monoclinic ordered Cs₀.₂₅Rb₀.₇₅Te (space group Pm, no. 6)
functional: PBEsol
polycrystalline longitudinal sound velocity: 2.355 km s⁻¹
isotropic aggregate VS: 1.366 km s⁻¹
ΘD (elastic): 132.9 K

orthorhombic MgZnZr₂Bi₂ (space group Imma, no. 74)
functional: PBEsol
polycrystalline longitudinal sound velocity: 3.648 km s⁻¹
isotropic aggregate VS: 1.988 km s⁻¹
ΘD (elastic): 232.1 K

cubic RuRhCdSn (space group F-43m, no. 216)
functional: PET-OMat-S (machine-learned potential)
polycrystalline longitudinal sound velocity: 4.756 km s⁻¹
isotropic aggregate VS: 2.473 km s⁻¹
ΘD (elastic): 321.9 K

monoclinic RbK₃Zn₂Se₄ (space group Cm, no. 8)
functional: PBEsol
polycrystalline longitudinal sound velocity: 3.173 km s⁻¹
isotropic aggregate VS: 1.682 km s⁻¹
ΘD (elastic): 181.3 K

orthorhombic TiHfNi (space group Fmmm, no. 69)
functional: PBEsol
polycrystalline longitudinal sound velocity: 4.235 km s⁻¹
isotropic aggregate VS: 1.569 km s⁻¹
ΘD (elastic): 211.2 K

tetragonal SrPbMo₂O₈ (space group I-4, no. 82)
functional: PBEsol
polycrystalline longitudinal sound velocity: 4.393 km s⁻¹
isotropic aggregate VS: 2.247 km s⁻¹
ΘD (elastic): 306.9 K

cubic V₇Ru (space group Im-3m, no. 229)
functional: MACE-MPA-0 (machine-learned potential)
polycrystalline longitudinal sound velocity: 6.462 km s⁻¹
isotropic aggregate VS: 3.042 km s⁻¹
ΘD (elastic): 428.1 K

PdCu (space group R-3m)
functional: PBEsol
polycrystalline longitudinal sound velocity: 5.099 km s⁻¹
isotropic aggregate VS: 2.566 km s⁻¹
ΘD (elastic): 363.2 K

cubic RhAl₃ (space group Pm-3m, no. 221)
functional: PET-OMat-S (machine-learned potential)
polycrystalline longitudinal sound velocity: 6.264 km s⁻¹
isotropic aggregate VS: 3.108 km s⁻¹
ΘD (elastic): 425.7 K

GaAl3Sb2As2 (space group Pmm2)
functional: vdW-DF2
polycrystalline longitudinal sound velocity: 4.624 km s⁻¹
isotropic aggregate VS: 2.765 km s⁻¹
ΘD (elastic): 297.7 K

cubic Au₄In₇Sb (space group P-43m, no. 215)
functional: PET-OMAD-S (machine-learned potential)
polycrystalline longitudinal sound velocity: 2.950 km s⁻¹
isotropic aggregate VS: 1.137 km s⁻¹
ΘD (elastic): 133.9 K

monoclinic Ba₂MgIn₃ (space group Cm, no. 8)
functional: PBEsol
polycrystalline longitudinal sound velocity: 3.273 km s⁻¹
isotropic aggregate VS: 1.912 km s⁻¹
ΘD (elastic): 199.7 K

WVSiGe3 (space group Amm2)
functional: PBEsol
polycrystalline longitudinal sound velocity: 6.280 km s⁻¹
isotropic aggregate VS: 3.906 km s⁻¹
ΘD (elastic): 529.2 K

cubic TaMnIrAl (space group F-43m, no. 216)
functional: PBEsol
polycrystalline longitudinal sound velocity: 5.608 km s⁻¹
isotropic aggregate VS: 3.094 km s⁻¹
ΘD (elastic): 427.3 K

cubic MgSc₃O (space group Pm-3m, no. 221)
functional: SevenNet-l3i5 (machine-learned potential)
polycrystalline longitudinal sound velocity: 6.836 km s⁻¹
isotropic aggregate VS: 3.400 km s⁻¹
ΘD (elastic): 433.1 K

monoclinic RaBaSrSe₃ (space group C2/m, no. 12)
functional: PBEsol
remark: doubtful: it relaxed to a cell whose proportions differ from the given one's by over 8%
polycrystalline longitudinal sound velocity: 3.584 km s⁻¹
isotropic aggregate VS: 2.046 km s⁻¹
ΘD (elastic): 208.2 K